Simulation summary

Pb<sub>4</sub>SnTe<sub>5</sub> in No. 139 was studied in GGA-PBEsol, where its mass density equals 7.978 g/cc, its mean distance to the closest neighbouring atom equals 3.189 Å, its lattice constant a equals 4.537 Å, its unit cell dimension c equals 32.07 Å and its mean bond length between the Te site and its 6 nearest neighbours equals 3.208 Å.
antiperovskite ZnCo<sub>3</sub>C was studied in DFT-LDA, where its DOS within ~0.2 eV of E<sub>F</sub> equals 0.870 states/eV per atom, its spin polarization near the Fermi level equals -30.27 % and its maximum local spin moment equals 0.251 Bohr magnetons.
Within PBE0, KAg2Cl3 in Immm (on the lattice of KNa2Cl3) is found to have a calculated minimum vertical band gap of 3.933 eV.
HfSTe in No. 156 (-2% uniaxial strain along [11-20]) was studied in PBE+D3(BJ), where its V/N equals 24.8 Å³ per atom.
Cs<sub>2</sub>HgCl<sub>4</sub> in No. 4 was studied in GGA-PBEsol, where its shortest Cs–neighbor distance in the first coordination shell equals 3.403 Å and its first-shell Cs bond distance (max.) equals 4.334 Å.
Within r2SCAN meta-GGA, In<sub>2</sub>Ga<sub>2</sub>AlAs<sub>5</sub> in No. 8 is found to have a shortest In–neighbor distance in the first coordination shell of 2.604 Å and a first-shell In bond distance (max.) of 2.640 Å.
stannite-type Cu<sub>2</sub>ZnGeTe<sub>4</sub> (-1% biaxial strain in the (100) plane) was studied in GGA-PBE, where its V/N equals 27.9 Å³ per atom.
orthorhombic perovskite YScO<sub>3</sub> (+3% biaxial strain in the (001) plane) was studied in GGA-PBE, where its lattice constant a equals 5.913 Å, its b equals 8.233 Å, its unit cell dimension c equals 5.327 Å, its mass density equals 4.658 g/cc, its mean distance to the closest neighbouring atom equals 2.146 Å and its shortest O–neighbor distance in the first coordination shell equals 2.099 Å. Experimentally, unstrained YScO3 (perovskite, Pnma) has a density of 4.931 g/cm³ (from unit-cell volume).
Within GGA-PBEsol, Sr<sub>3</sub>Ca<sub>3</sub>Au<sub>2</sub>Hg<sub>2</sub> in No. 38 (+2% biaxial strain in the (001) plane) is found to have a first-shell Sr bond distance (max.) of 3.930 Å and a strain perpendicular to the (001) plane of -1.895 %.
Within PET-OMat-S (machine-learned potential), Co<sub>2</sub>RuSi<sub>6</sub> in No. 164 is found to have a single-crystal elastic constant C44 of 66.41 GPa.
Within rev-vdW-DF2, Sn2SSe in Pmn21 (-1% biaxial strain in the (010) plane) is found to have a total energy per atom referenced to zero strain of 1.593 meV/atom and an average in-plane normal stress (+ tensile, − compressive) of -0.869 GPa.
InGaPSb in R3m (+2.25% uniaxial strain along [0001], other dimensions held) was studied in GGA-PBEsol, where its DOS within ~0.2 eV of E<sub>F</sub> equals 0.172 states/eV per atom, its average Fermi velocity equals 3.935 10⁵ m/s, its total energy per atom referenced to zero strain equals 4.379 meV/atom and its tension-positive uniaxial stress equals 2.334 GPa.
SrCaTi<sub>2</sub>O<sub>6</sub> in No. 99 (+3.6% biaxial strain in the (001) plane) was studied in GGA-PBEsol (remark: doubtful), where its directional harmonic mean hole mass ⟨1/m<sub>h</sub>*⟩⁻¹ equals 1.205 m_0.
Within MACE-MPA-0+D3(BJ) (machine-learned potential), In<sub>2</sub>GaAlS<sub>6</sub> in No. 187 (remark: without LO-TO splitting) is found to have a top zone-centre optical mode of 433 cm-1.
Within DFT-LDA, CuO in No. 64 (+1.2% biaxial strain in the (001) plane) is found to have a DOS within ~0.2 eV of E<sub>F</sub> of 0.789 states/eV per atom.
GeSnSeTe in No. 160 was studied in DFT-LDA (remark: doubtful: it includes the strain energy of another functional's geometry), where its formation energy from the elements equals -0.22 eV atom⁻¹.
Within PBE+D3(BJ), Se in No. 12 is found to have a mass density of 5.943 g/cc, a mean distance to the closest neighbouring atom of 2.667 Å, a lattice constant a of 6.741 Å, a b of 3.804 Å, a unit cell dimension c of 5.165 Å and a lattice parameter β (conventional cell) of 91.26 degrees. Experiment gives Se (grey, P3121) a density of 4810 kg/m³.
Within SCAN, In<sub>2</sub>B<sub>3</sub>N<sub>5</sub> in No. 42 (at 0.5 GPa) (remark: doubtful) is found to have a directional harmonic mean hole mass ⟨1/m<sub>h</sub>*⟩⁻¹ of 1.060 m_0.
Within r2SCAN meta-GGA, Cd<sub>3</sub>ZnCrO<sub>6</sub> in No. 9 is found to have a magnetic moment of 0.18 μ_B/atom.
Within GGA-PBEsol, LiNbNCl in No. 187 (at 6 GPa) is found to have a DOS within ~0.2 eV of E<sub>F</sub> of 0.509 states/eV per atom.
TiO<sub>2</sub> in No. 137 (at 7.5 GPa) was studied in GGA-PBEsol, where its mass density equals 4.770 g/cc, its mean distance to the closest neighbouring atom equals 1.887 Å and its minimum distance from Ti to any other atom equals 1.887 Å. Measurements on TiO2 (phase not stated) at ambient pressure find a density of 4.25 g/cm³ (theoretical density).
TiFeO<sub>4</sub> in No. 21 was studied in GGA-PBEsol, where its V/N equals 10.8 Å³ per atom.
Within SevenNet-l3i5 (machine-learned potential), AlBN2 in R3m (+2% biaxial strain in the (0001) plane) (remark: without LO-TO splitting) is found to have a top zone-centre optical mode of 982 cm-1.
Within GGA-PBE, HfGeSiN<sub>4</sub> in No. 8 (-2.4% biaxial strain in the (001) plane) is found to have a first-shell Hf bond distance (max.) of 2.227 Å and a strain perpendicular to the (001) plane of 1.708 %.
ordered GaP<sub>0.6</sub>As<sub>0.4</sub> in No. 160 was studied in GFN1-xTB (tight binding) (remark: without LO-TO splitting), where its top zone-centre optical mode equals 336 cm-1.
La2NiScO6 in P4/mmm was studied in MACE-MPA-0 (machine-learned potential), where its wavenumber of the lowest-lying optical phonon at the Brillouin zone centre (negative if imaginary) equals -92.00 cm-1.
Within GGA-PBE, TiCrBi in P-62m (remark: doubtful) is found to have a DOS within ~0.2 eV of E<sub>F</sub> of 0.772 states/eV per atom, a spin polarization near the Fermi level of 35.21 % and a maximum local spin moment of 2.839 Bohr magnetons.
LiAgCl<sub>2</sub> in No. 166 (-3% uniaxial strain along [0001]) was studied in GGA-PBE, where its m<sub>e</sub>* equals 0.39 m_0.
Within GGA-PBE, PtNi<sub>3</sub>Si<sub>4</sub> in No. 6 (-2.4% biaxial strain in the (001) plane, other dimensions held) (remark: doubtful: the average over energy may be far from the value at the Fermi level itself, and can even change the other way) is found to have a DOS within ~0.4 eV of E<sub>F</sub> of 0.271 states/eV per atom.
Within optB88-vdW, ZrTaAlC in No. 186 is found to have a DOS within ~0.4 eV of E<sub>F</sub> of 0.337 states/eV per atom.
Within GGA-PBE, ordered Si<sub>0.5</sub>Ge<sub>0.5</sub>C<sub>7</sub> in No. 44 (+3% biaxial strain in the (001) plane) is found to have a lattice constant a of 5.535 Å, a b of 5.618 Å, a unit cell dimension c of 7.682 Å, a mass density of 3.738 g/cc, a mean distance to the closest neighbouring atom of 1.618 Å and a shortest C–neighbor distance in the first coordination shell of 1.545 Å.
ordered Hf<sub>0.75</sub>Zr<sub>0.25</sub>Se<sub>2</sub> in No. 111 was studied in SevenNet-0 (machine-learned potential), where its V/N equals 23.6 Å³ per atom.